Calculated properties

DFT-r2SCAN predicts that Ba7SrAl16O32 (space group P1) has a G-modulus of 40 GPa and a Young modulus of 106 GPa. DFT-r2SCAN gives PdSiSe3 (space group No. 12) a G-modulus of 8 GPa and a Young modulus of 20 GPa. DFT-r2SCAN predicts that Ti8Ga4CN3 (space group No. 164) has a G-modulus of 120 GPa and a Young modulus of 289 GPa. DFT-PBEsol predicts that rutile-type RuO2 has a G-modulus of 97 GPa and a Young modulus of 262 GPa. DFT-r2SCAN gives ZrB (space group R-3m) a G-modulus of 92 GPa and a Young modulus of 231 GPa. r²SCAN+rVV10 gives ThSiSe (space group No. 139) a G-modulus of 60 GPa and a Young modulus of 151 GPa. DFT-r2SCAN predicts that ordered Hf0.75Zr0.25O2 (space group No. 2) has a G-modulus of 100 GPa and a Young modulus of 258 GPa. r²SCAN+rVV10 predicts that ordered HfSe1.5S1.5 (space group No. 6) has a G-modulus of 23 GPa and a Young modulus of 58 GPa. r²SCAN+rVV10 predicts that Ag2CdSnSe2S2 (space group No. 7) has a G-modulus of 12 GPa and a Young modulus of 34 GPa. DFT-r2SCAN predicts that epsilon-Cu3Sb has a G-modulus of 25 GPa and a Young modulus of 70 GPa. DFT-r2SCAN predicts that CoGa2F9 (space group No. 12) has a G-modulus of 54 GPa and a Young modulus of 140 GPa. DFT-r2SCAN gives Ti6GaSb (space group No. 200) a G-modulus of 57 GPa and a Young modulus of 148 GPa.